Compound	System	Theory	Remark	net Bader charge of the nitrogen atom in the ground state [e]
a-Si3N4 with 4.3 NH2/nm² and 4.3 NH/nm²	N atom (bonded to 2 C, and to Si of the surface) of intact adsorbed pyridine, surface coverage 0.86 nm⁻²	r2SCAN on r2SCAN+rVV10 geometries	one small patch, and a learned potential made the glass; the surface is metastable, as it has a lower form	-1.39